Simulation summary

formula & space group & system & theory & remark & result \\
\hline
gas-phase reaction GaH2(iPr) → GaH3 + propene & - & - & transition-state theory on r2SCAN-D4//PBE0-D3(BJ) & not checked against measurements & decadic logarithm of k∞ in s⁻¹ at a temperature of 200 °C -0.1; decadic logarithm of k∞ in s⁻¹ at a temperature of 300 °C 2.2; decadic logarithm of k∞ in s⁻¹ at a temperature of 400 °C 3.8 \\
gas-phase reaction InCp → In + Cp & - & - & a collision-limit estimate on r2SCAN-D4//PBE0-D3(BJ) & not checked against measurements; spin-orbit coupling is treated only roughly & maximum possible log10 k∞ at 200 °C, k∞ in s⁻¹ -16.1; maximum possible log10 k∞ at 300 °C, k∞ in s⁻¹ -10.3; maximum possible log10 k∞ at 400 °C, k∞ in s⁻¹ -6.2 \\
Hf3Al3C5 & P6_3/mmc, hexagonal & cell and coordinates from the r²SCAN meta-GGA & r2SCAN + Boltzmann transport with a constant mean free path & this method missed its lab check; so anisotropic that a polycrystal's value can lie far from the mean; numerically unsure, as it hardly conducts in one direction & ordinary RH (B ∥ a, B → 0, 295 K) -4.32 ×10⁻¹⁰ m³/C; low-field ordinary RH (295 K, H ∥ c) -6.28 ×10⁻¹⁰ m³/C; orientation-averaged normal Hall coefficient at 295 K (low field, negative for n-type conduction) -4.97 ×10⁻¹⁰ m³/C \\
hexagonal wurtzite Al0.67Sc0.33N(0001) slab between the Ti-terminated (111) surfaces of two TiN electrodes shorted together & - & 8 cation planes thick, ordered alloy with zigzag chains of the rarer cation, rock-salt TiN strained to fit the film, abrupt single-domain model, with 2/3 N added for each outermost cation at its top interface, polarized toward the top interface, at the interface that the polarization points toward & r2SCAN+rVV10 & not checked against measurements; the electrode is strained by up to 5.6% & interfacial Sc–Ti contact density (Sc in the film, Ti in the electrode) 10.9 per nm²; closest Sc(film)···Ti(electrode) contact 3.20 Å; average Sc–Ti contact length (Sc in the film, Ti in the electrode) 3.37 Å \\
CH2C(O)O/Ni(111) adsorption system & - & - & rev-vdW-DF2 & - & sum of net atomic Bader charges over the adsorbate -0.94 e; ΔΦ (after minus before adsorption) at one adsorbate per 0.85 nm² -0.06 eV; ω_max of the adsorbate (harmonic) 3085 cm⁻¹ \\
bare Si(100), with buckled dimers (p(2×2)) & - & O atom (in OH; bonded to H, and to Si of the surface) of reacted SiMe3(OH) (split into C3H9Si (on Si) and OH (on Si)), coverage 0.85 per nm² & r2SCAN ΔSCF on r2SCAN+rVV10 geometries & its lab check passed, but had no case like this; other products may be lower & EB(O 1s) (adsorbate-free surface E_vac = 0, calibrated to one experimental line) 537.04 eV \\
amorphous Ga-Zn-O with Ga:Zn = 5:1 & - & O atom (bonded to 3 Ga; 3.02 Å from the defect) at an O vacancy (charge 0; the missing O was bonded to 3 Ga; nearest metals Ga at 1.5 Å, Ga at 1.6 Å, Ga at 2.2 Å, Ga at 3.4 Å and Ga at 3.7 Å) & r2SCAN & not checked against measurements; a learned potential made the glass; with the core hole its sign may differ & initial-state O 1s core-level binding energy shift relative to the O average in the defect-free film 0.39 eV; initial-state chemical shift of the O 1s XPS binding energy from the same atom's defect-free value -0.20 eV \\
amorphous InGaZnO4 bearing 6.9 OH groups per square nanometer & - & N atom (in a molecule with no bond to the surface; bonded to H and 2 Si; accepting an H bond from O, donating an H bond to O) of intact adsorbed SiMe3(NHSiMe3), surface coverage 0.86 nm⁻² & PBEsol ΔSCF on r2SCAN+rVV10 geometries & not checked against measurements; one small patch, and a learned potential made the glass; the surface is metastable, as it has a lower form & core-level N 1s binding-energy shift (relative to N bonded to H and 2 Si in gaseous SiMe3(NHSiMe3)) -0.59 eV \\
beta-gallium sesquioxide & - & silver-on-gallium substitution, Ga site with 6 O ligands, mean bond length 2.00 Å, net spin moment 1 μB when the charge is +1 and 2 μB when it is 0 & r2SCAN + one-dimensional multiphonon theory with HSE06 coupling & the host also self-traps holes; such values missed their lab check badly, and real capture can be far faster & hole capture cross-section σp at 300 K via direct multiphonon emission, defect charge q = 0 before capture 3.3e-15 cm² \\
amorphous SiO2 with 4.1 OH per nm² & - & reaction O-[C3H9Si]* + Hf(OiPr)4 → O-Hf(OiPr)3* + [C3H9Si]OiPr (Hf(OiPr)4 = tetraisopropoxohafnium) at a full inhibitor layer of (dimethylamino)trimethylsilane (bound by SiMe3(NMe2) + H* → SiC3H9* + C2H7N; 2.8 per nm²), 1.45 nm² cell, gas at 10 Pa & transition-state theory on HSE06-D3(BJ)//r2SCAN+rVV10 & not checked against measurements; an unconfirmed saddle; one patch of a glass that a learned potential made; the separated products may be too high; the slab has a lower form; with estimated vibrations & log10 of the net rate per site in s⁻¹ at 150 °C, ignoring competing reactions -24.8; log10 of the net rate per site in s⁻¹ at 250 °C, ignoring competing reactions -21.3; log10 of the net rate per site in s⁻¹ at 350 °C, ignoring competing reactions -18.9 \\
Ba-alloyed SrTiO3 perovskite with 1 Ba on the Sr sublattice per 4 formula units & - & stress-free, space group Pm, pseudocubic axes a ≤ b ≤ c & PBEsol & not checked against measurements; a lower form of the perovskite cell exists; omits the quantum motion that keeps real SrTiO3 non-polar; includes local shifts around the defects & polar displacement parallel to a averaged over titanium sites 0.043 Å; average polar displacement of Ti along b 0.071 Å; average polar displacement of Ti along c 0.071 Å \\
the reaction Al(CH3)2* + IrCl(CO)3* → Al(CH3)2Cl* + Ir(CO)3* on Al/Ir-terminated IrAl(110) & - & - & harmonic transition-state theory on r2SCAN+rVV10//rev-vdW-DF2 & the same calculation in rev-vdW-DF2 missed its lab check on barriers & log10 of the forward rate constant in s⁻¹ at 200 °C, per site at unit coverages 7.0; log10 of the forward rate constant in s⁻¹ at 300 °C, per site at unit coverages 8.1; log10 of the forward rate constant in s⁻¹ at 400 °C, per site at unit coverages 8.8; log10 of the reverse reaction rate per site in s⁻¹ at unit coverages and 300 °C 1.0 \\
clean (111) surface of bixbyite Sc2O3 & - & top Sc atom (originally bonded to 5 O) carrying 1 acac (the surface has 1 H on its O atoms), simulation cell with a 1.67 nm² cross-section parallel to the surface & r2SCAN+rVV10 & a state may be metastable & Bader net atomic charge (NAC) of Sc 2.12 e; Σq_Bader over the ligands -0.82 e; Δz(Sc), outward positive 0.09 Å; shortest scandium–surface bond length 2.02 Å; number of surface atoms still bonded to the Sc atom 5 \\
S-substituted Pd(100) (one host atom replaced in the top layer) & - & S displaced from the lattice site after relaxation & r2SCAN+rVV10 on rescaled rev-vdW-DF2 geometries & the same calculation in rev-vdW-DF2 missed its lab check on pure metals & E_sub (S from H2S(g) − H2(g), Pd to Pd(s)) -1.58 eV; energy change on moving the impurity to this site from an equivalent site 3.9 Å below the surface -1.55 eV \\
Si(CH3)(OH)2–OSiH3 + H2F3⁻(aq) (Si–O cleavage, low-k SiCOH cluster model) & - & associative pathway, 3 additional explicit waters, etchant concentration 1 mol/L & PBE0-D3(BJ)/SMD//B3LYP-D4 & this method missed its lab check & activation free energy at 25 °C (largest rise from the reactants or any earlier minimum) 60.1 kJ mol⁻¹; decadic logarithm of the Eyring–Polanyi rate per bond in s⁻¹ at 25 °C with etchant at 1 mol dm⁻³ 2.3 \\
an extra Rh atom in amorphous WN & - & relaxed from the largest voids, mean over sites & r2SCAN & this method missed its lab check; a learned potential made the glass; the glass settled further at some sites; single hops understate the barrier to diffusion & minimum migration energy for one hop 1.45 eV; solution energy at the easiest hop's saddle against bulk Rh 2.02 eV \\
bare W(110) & - & reaction Mo(C6H6)2 → C12H11Mo* + H* (by C-H scission) at a full inhibitor layer of bis(dimethylamino)dimethylsilane (bound by SiMe2(NMe2)2 → SiC4H12N* + C2H6N*; 1.3 per nm²), less one molecule per cell,, 1.48 nm² cell, gas at 10 Pa & transition-state theory on r2SCAN+rVV10 & not checked against measurements; with estimated vibrations & Arrhenius parameter Ea for the rate constant from the adsorbed state at 250 °C 0.35 eV; log10(ν / s⁻¹) of the reaction out of the adsorbed state at 250 °C 13.1; log10 of the first-order rate constant for reaction of the adsorbed species, in s⁻¹, at 250 °C 9.7; log10(k_rev/s⁻¹) at 250 °C 6.8 \\
3C-SiC & F-43m & Gd on Si's site & HSE06 & a further charge may be stable; not checked against measurements & highest stable charge state 1 e; lowest stable charge state -1 e \\
amorphous InGaZnO_x (In/Ga/Zn molar ratio 2/1/3) & - & O atom (bonded to 3 In and 1 Zn; 2.89 Å from the defect) at an O vacancy holding two H (charge 0; as two H on metals; the missing O was bonded to 1 In and 2 Zn; nearest metals Zn at 2.2 Å, In at 2.2 Å, Zn at 2.4 Å, In at 2.9 Å and Zn at 3.2 Å) & HSE06 on r2SCAN geometries & such values missed their lab check; a learned potential made the glass & C_Q(¹⁷O) 3.00 MHz \\
gaseous CoI(CO)3 & - & name: tricarbonyliodocobalt & ωB97M-V//ωB97X-D3(BJ) & a ground state's spin is unsure & ground-state spin multiplicity (2S + 1) 3 \\
step from cyclo[C(CHC)CCHCHCH]* and O* (initial state) to cyclo[C(CHC)CCCHCH]* and OH* (final state) on the Rh(211) facet & - & - & optB88-vdW//rev-vdW-DF2 & the same calculation in rev-vdW-DF2 missed its lab check & activation energy Ea (reference: reactants adsorbed separately) 1.58 eV \\
Si2H6 adsorbed on bare RuAl(110) & - & coverage 1.00 per nm², reacted: split into 2 × SiH (on Ru) and 4 × H (on Ru), 4 Si-H and 1 Si-Si bonds opened & r2SCAN+rVV10 & - & shortest adsorbate–surface Si–Ru distance 2.27 Å; shortest adsorbate–surface H–Ru distance 1.76 Å \\
*Mo(CO) → *Mo + *CO on Mo(110) & - & - & rev-vdW-DF2 & - & breaking Mo-C bond distance at the TS 2.77 Å; TS imaginary mode frequency with a frozen slab (absolute value) 45 cm⁻¹; q_ads(TS), net Bader charge -0.51 e; ZPE correction to Ea,fwd 0.02 eV \\
amorphous In-Zn oxide (In:Zn = 1:2) & - & O atom (bonded to 3 In and 1 Zn at 2.04 to 2.21 Å), defect-free, quenched sample 1 & r2SCAN with semicore states & such values missed their lab check; a learned potential made the glass & C_Q(¹⁷O) 2.28 MHz \\
gaseous SiF(NCO) & - & name: fluoro(isocyanato)silicon & ωB97M-V//ωB97X-D3(BJ) & not checked against measurements & first vertical ionization energy 10.28 eV; adiabatic ionization potential 9.83 eV; vertical electron affinity (VEA) 0.43 eV; EA (adiabatic) 0.68 eV; vertical detachment energy (VDE) of the anion 0.89 eV \\
amorphous HfO2 surface bearing 6.7 OH groups per nm² & - & reaction O-H* + Hf(NMe2)4 → O-Hf(NMe2)3* + HNMe2 (Hf(NMe2)4 = tetrakis(dimethylamido)hafnium) at a full inhibitor layer of trimethoxy(phenyl)silane (bound by SiPh(OMe)3 + H* → SiC8H11O2* + CH4O; 2.5 per nm²), less one molecule per cell,, 1.19 nm² periodic slab, gas held at 10 Pa & transition-state theory on ωB97M-V//r2SCAN+rVV10 & not checked against measurements; a higher saddle may lie on the way; a surface atom is drawn up, over an unknown barrier; an unconfirmed saddle; one patch of a glass that a learned potential made; the reference layer relaxed to a lower form; with estimated vibrations & log10 of the net rate per site in s⁻¹ at 150 °C, ignoring competing reactions -4.7; log10 of the net rate per site in s⁻¹ at 250 °C, ignoring competing reactions -4.7; log10 of the net rate per site in s⁻¹ at 350 °C, ignoring competing reactions -4.8 \\
amorphous InGaZnO_x (In/Ga/Zn molar ratio 1/1/2) & - & O atom (bonded to 1 In and 2 Ga; to 1 In, 1 Ga and 2 Zn without the defect; 1.56 Å from the defect) at interstitial H (charge -1; as a hydroxyl; nearest metals Zn at 2.6 Å, Zn at 2.6 Å, Ga at 2.6 Å, Ga at 2.6 Å and In at 2.9 Å) & LAK on r2SCAN geometries & such values missed their lab check; a learned potential made the glass; metals trap two of the electrons, and in HSE06 such forms are almost never as stable as charge +1; includes a lasting rearrangement of the glass & C_Q(¹⁷O) -3.78 MHz \\
aqueous cleavage of the Si-N bond of Si(NH2)3-NHSiH3 (a cluster model of silicon nitride) by NH2OH (by its O) & - & associative pathway, 3 additional explicit waters, etchant concentration 1 mol/L & LC-ωPBE-D3(BJ)/SMD//B3LYP-D4 & this method missed its lab check & Gibbs energy change ΔG for forming the prereaction complex from the separated reactants at 25 °C 11.9 kJ mol⁻¹; Gibbs energy of activation for TS1 measured from the separated reactants (Si-O formation and H transfer, 25 °C) 66.6 kJ mol⁻¹; relative free energy ΔG of the adduct IM1 at 25 °C (separated reactants taken as zero) -2.5 kJ mol⁻¹; G(INT2, adduct) − G(separated reactants) at 25 °C 47.5 kJ mol⁻¹; ΔG(TS3, Si–N cleavage + H transfer) vs. separated reactants at 25 °C 55.2 kJ mol⁻¹; relative Gibbs energy of the post-reaction complex (25 °C, separated reactants as zero) -24.1 kJ mol⁻¹ \\
gas-phase reaction ZrCl3(OMe) → ZrCl2(OMe) + Cl & - & - & a collision-limit estimate on r2SCAN-D4//PBE0-D3(BJ) & not checked against measurements & maximum possible log10 k∞ at 200 °C, k∞ in s⁻¹ -36.0; maximum possible log10 k∞ at 300 °C, k∞ in s⁻¹ -26.6; maximum possible log10 k∞ at 400 °C, k∞ in s⁻¹ -20.0 \\
gas-phase dissociative ionization e⁻ + InH(OiPr) → InH⁺ + OiPr + 2 e⁻ & - & - & ωB97M-V//ωB97X-D3(BJ) & not checked against measurements & thermochemical threshold at 0 K 9.89 eV \\
baddeleyite (zirconium(IV) oxide) & - & germanium-on-zirconium substitution, charge +1, spin 1/2, about C1 symmetry, nucleus: O with 3 Zr at 2.14 to 2.21 Å, with the most spin & r2SCAN on HSE06 geometries & - & nuclear quadrupole coupling constant of ¹⁷O -10.7 MHz; Voronoi atomic spin population ρ 0.675 electrons \\
wurtzite Al0.75Sc0.25N with substitutional Be on 12.5% of cations, charge-compensated by N vacancies on 4.17% of the N sublattice & - & zero stress, one Al30Sc12Be6N46 special quasirandom structure (SQS), single-domain & LDA & the same calculation in r2SCAN+rVV10 missed its lab check; functionals disagree widely & piezoelectric charge coefficient (d33) 27.5 pm/V; effective thin-film piezoelectric constant d33,f, clamped in plane, along c 14.32 pm/V \\